| Crystal | Space group | System | Method | Remark | Result |
|---|---|---|---|---|---|
| strontium nickel germanide (SrNi2Ge) | P63/mmc | - | LAK | not checked against measurements | ρ₀λ product along a (constant mean free path approximation) 7.54 ×10⁻¹⁶ Ω m²; (ρ₀λ)_c, constant mean free path 97.0 ×10⁻¹⁶ Ω m²; directionally averaged resistivity–mean free path product, constant-λ approximation 10.9 ×10⁻¹⁶ Ω m² |
| niobium nitride (Nb4N5) | I4/m | r2SCAN structure | LAK | - | ρ₀λ product along a (constant mean free path approximation) 36.5 ×10⁻¹⁶ Ω m²; (ρ₀λ)_c, constant mean free path 7.15 ×10⁻¹⁶ Ω m²; ρλ (constant λ, from direction-averaged σ) 15.4 ×10⁻¹⁶ Ω m² |
| lanthanum rhodium silicide (LaRhSi) | P213 | r2SCAN structure | LAK | - | product of bulk resistivity and electron mean free path, ρ₀λ, for constant mean free path 37.9 ×10⁻¹⁶ Ω m² |
| scandium osmium boride (ScOs3B4) | Cmcm | r2SCAN structure, axes a < c < b | GGA-PBEsol | - | ρ₀λ product along a (constant mean free path approximation) 19.3 ×10⁻¹⁶ Ω m²; resistivity–mean free path product for transport along b, constant-λ approximation 363 ×10⁻¹⁶ Ω m²; (ρ₀λ)_c, constant mean free path 16.6 ×10⁻¹⁶ Ω m²; ρλ (constant λ, from direction-averaged σ) 26.1 ×10⁻¹⁶ Ω m² |
| WPt2 | Immm | r2SCAN structure, axes a < b < c | HSE | - | ρ₀λ product along a (constant mean free path approximation) 5.37 ×10⁻¹⁶ Ω m²; resistivity–mean free path product for transport along b, constant-λ approximation 10.7 ×10⁻¹⁶ Ω m²; (ρ₀λ)_c, constant mean free path 24.4 ×10⁻¹⁶ Ω m²; ρλ (constant λ, from direction-averaged σ) 9.36 ×10⁻¹⁶ Ω m² |
| palladium boride (Pd5B2) | C2/c | r2SCAN structure, axes b < c < a | r²SCAN with spin–orbit coupling | - | ρλ (constant λ, from direction-averaged σ) 15.5 ×10⁻¹⁶ Ω m² |
| Chevrel-type CdMo6Se8 | - | r2SCAN structure | r²SCAN | - | ρ₀λ product along a (constant mean free path approximation) 48.0 ×10⁻¹⁶ Ω m²; (ρ₀λ)_c, constant mean free path 40.6 ×10⁻¹⁶ Ω m²; ρλ (constant λ, from direction-averaged σ) 45.2 ×10⁻¹⁶ Ω m² |
| L10 PdCd | - | r2SCAN structure | LAK | - | ρ₀λ product along a (constant mean free path approximation) 14.1 ×10⁻¹⁶ Ω m²; (ρ₀λ)_c, constant mean free path 8.64 ×10⁻¹⁶ Ω m²; ρλ (constant λ, from direction-averaged σ) 11.7 ×10⁻¹⁶ Ω m² |
| LuNiAl2 | Cmcm | r2SCAN structure, axes a < c < b | GGA-PBEsol | - | ρ₀λ product along a (constant mean free path approximation) 11.6 ×10⁻¹⁶ Ω m²; resistivity–mean free path product for transport along b, constant-λ approximation 18.3 ×10⁻¹⁶ Ω m²; (ρ₀λ)_c, constant mean free path 24.9 ×10⁻¹⁶ Ω m²; ρλ (constant λ, from direction-averaged σ) 16.6 ×10⁻¹⁶ Ω m² |
| cobalt boride (CoB) | Pnma | r2SCAN structure, axes b < c < a | LAK | it has a gap, or nearly one, in some functional, so may be no metal | ρ₀λ product along a (constant mean free path approximation) 128 ×10⁻¹⁶ Ω m²; resistivity–mean free path product for transport along b, constant-λ approximation 131 ×10⁻¹⁶ Ω m²; (ρ₀λ)_c, constant mean free path 139 ×10⁻¹⁶ Ω m²; ρλ (constant λ, from direction-averaged σ) 133 ×10⁻¹⁶ Ω m² |
| Ba-Pd compound BaPd | Cmcm | r2SCAN structure, axes a < c < b | GGA-PBEsol | - | ρ₀λ product along a (constant mean free path approximation) 111 ×10⁻¹⁶ Ω m²; resistivity–mean free path product for transport along b, constant-λ approximation 101 ×10⁻¹⁶ Ω m²; (ρ₀λ)_c, constant mean free path 47.5 ×10⁻¹⁶ Ω m²; ρλ (constant λ, from direction-averaged σ) 75.1 ×10⁻¹⁶ Ω m² |
| Ba-Bi compound Ba2Bi | I4/mmm | r2SCAN structure | r²SCAN | without dispersion, so weakly bound layers or chains may lie too far apart | ρ₀λ product along a (constant mean free path approximation) 39.7 ×10⁻¹⁶ Ω m²; (ρ₀λ)_c, constant mean free path 629 ×10⁻¹⁶ Ω m²; ρλ (constant λ, from direction-averaged σ) 57.8 ×10⁻¹⁶ Ω m² |
| barium copper arsenide (BaCuAs) | P63/mmc | r2SCAN structure | r²SCAN | without dispersion, so weakly bound layers or chains may lie too far apart; its Fermi surface is small, so slight doping could change this greatly; it has a gap, or nearly one, in some functional, so may be no metal | ρ₀λ product along a (constant mean free path approximation) 213 ×10⁻¹⁶ Ω m²; (ρ₀λ)_c, constant mean free path 434 ×10⁻¹⁶ Ω m²; ρλ (constant λ, from direction-averaged σ) 257 ×10⁻¹⁶ Ω m² |
| Y-Pd-Ga compound YPdGa2 | Cmcm | r2SCAN structure, axes a < c < b | HSE | - | ρ₀λ product along a (constant mean free path approximation) 14.4 ×10⁻¹⁶ Ω m²; resistivity–mean free path product for transport along b, constant-λ approximation 17.5 ×10⁻¹⁶ Ω m²; (ρ₀λ)_c, constant mean free path 16.0 ×10⁻¹⁶ Ω m²; ρλ (constant λ, from direction-averaged σ) 15.8 ×10⁻¹⁶ Ω m² |
| Sr2Au6Ga3 | R-3c | r2SCAN structure | r²SCAN | - | ρ₀λ product along a (constant mean free path approximation) 25.0 ×10⁻¹⁶ Ω m²; (ρ₀λ)_c, constant mean free path 31.1 ×10⁻¹⁶ Ω m²; ρλ (constant λ, from direction-averaged σ) 26.7 ×10⁻¹⁶ Ω m² |
| Au-Ti-Al compound Au2TiAl | Fm-3m | r2SCAN structure | HSE | the lattice has imaginary phonons at 295 K in one or more functionals | product of bulk resistivity and electron mean free path, ρ₀λ, for constant mean free path 13.5 ×10⁻¹⁶ Ω m² |
| Na2CdPb | F-43m | r2SCAN structure | r²SCAN with spin–orbit coupling | - | product of bulk resistivity and electron mean free path, ρ₀λ, for constant mean free path 71.0 ×10⁻¹⁶ Ω m² |
| Li4Ba3Bi4 | Immm | r2SCAN structure, axes a < b < c | GGA-PBEsol | without dispersion, so weakly bound layers or chains may lie too far apart | ρ₀λ product along a (constant mean free path approximation) 75.6 ×10⁻¹⁶ Ω m²; resistivity–mean free path product for transport along b, constant-λ approximation 47.1 ×10⁻¹⁶ Ω m²; (ρ₀λ)_c, constant mean free path 217 ×10⁻¹⁶ Ω m²; ρλ (constant λ, from direction-averaged σ) 76.8 ×10⁻¹⁶ Ω m² |
| La10Si8O3 | P6/mmm | r2SCAN structure | HSE | - | ρ₀λ product along a (constant mean free path approximation) 41.6 ×10⁻¹⁶ Ω m²; (ρ₀λ)_c, constant mean free path 33.2 ×10⁻¹⁶ Ω m²; ρλ (constant λ, from direction-averaged σ) 38.4 ×10⁻¹⁶ Ω m² |
| L12 NbRu3 | - | - | TASK | not checked against measurements | product of bulk resistivity and electron mean free path, ρ₀λ, for constant mean free path 4.83 ×10⁻¹⁶ Ω m² |
| La-Cu-Al compound LaCuAl3 | I4mm | r2SCAN structure | GGA-PBEsol | - | ρ₀λ product along a (constant mean free path approximation) 18.7 ×10⁻¹⁶ Ω m²; (ρ₀λ)_c, constant mean free path 24.3 ×10⁻¹⁶ Ω m²; ρλ (constant λ, from direction-averaged σ) 20.3 ×10⁻¹⁶ Ω m² |
| Zr-Pt-Al compound ZrPtAl | P-62c | r2SCAN structure | r²SCAN with spin–orbit coupling | - | ρ₀λ product along a (constant mean free path approximation) 60.4 ×10⁻¹⁶ Ω m²; (ρ₀λ)_c, constant mean free path 19.2 ×10⁻¹⁶ Ω m²; ρλ (constant λ, from direction-averaged σ) 35.3 ×10⁻¹⁶ Ω m² |
| LuNi4As2 | P42/mnm | r2SCAN structure | GGA-PBEsol | - | ρ₀λ product along a (constant mean free path approximation) 23.6 ×10⁻¹⁶ Ω m²; (ρ₀λ)_c, constant mean free path 11.2 ×10⁻¹⁶ Ω m²; ρλ (constant λ, from direction-averaged σ) 17.3 ×10⁻¹⁶ Ω m² |
| V3CP | Cmcm | r2SCAN structure, axes a < c < b | GGA-PBEsol | - | ρ₀λ product along a (constant mean free path approximation) 10.1 ×10⁻¹⁶ Ω m²; resistivity–mean free path product for transport along b, constant-λ approximation 20.1 ×10⁻¹⁶ Ω m²; (ρ₀λ)_c, constant mean free path 8.45 ×10⁻¹⁶ Ω m²; ρλ (constant λ, from direction-averaged σ) 11.2 ×10⁻¹⁶ Ω m² |